Simulation summary

B2GP-PLYP-D3(BJ)//ωB97X-D3(BJ) run on electron-impact cracking of Co(CO)2(NO)(PH3) gas to Co(CO)(NO)(PH3)⁺ + CO + 2e⁻ (remark: not checked against measurements) finished: thermochemical threshold energy at 0 K = 8.31 eV
PBE0-D3(BJ)//ωB97X-D3(BJ) run on gas-phase ion-pair formation e⁻ + Ru(allyl)Cl(CO) → RuCl(CO)⁻ + allyl⁺ + e⁻ (remark: not checked against measurements) finished: thermochemical threshold energy at 0 K = 8.92 eV
r2SCAN-D4//ωB97X-D3(BJ) run on dissociative attachment process e + GaH2Cl → Cl + GaH2⁻ in the gas phase (remark: not checked against measurements) finished: thermochemical threshold energy at 0 K = 3.43 eV
ωB97M-V//ωB97X-D3(BJ) run on ionizing electron–TeH(SiH3) collision producing TeH + SiH3⁺ + 2e in the gas phase (remark: not checked against measurements) finished: thermochemical threshold energy at 0 K = 10.60 eV
CCSD(T)//ωB97X-D3(BJ) run on e + OsF → Os+ + F- + e (ion-pair production, gas phase) (remark: not checked against measurements; includes a large, rough spin-orbit shift) finished: thermochemical threshold energy at 0 K = 9.24 eV
B2GP-PLYP-D3(BJ)//ωB97X-D3(BJ) run on gas-phase dissociative electron attachment e⁻ + SiCl2(OiPr) → SiCl(OiPr)⁻ + Cl (remark: not checked against measurements) finished: thermochemical threshold energy at 0 K = 2.30 eV
r2SCAN-D4//ωB97X-D3(BJ) run on dissociative ionization of gas-phase SiF2BrI by electron impact to give SiF2I⁺ + Br + 2e⁻ (remark: not checked against measurements) finished: thermochemical threshold energy at 0 K = 12.19 eV
r2SCAN-D4//ωB97X-D3(BJ) run on dissociative attachment process e + GeCl3(OH) → Cl + GeCl2(OH)⁻ in the gas phase (remark: not checked against measurements) finished: thermochemical threshold energy at 0 K = 0.40 eV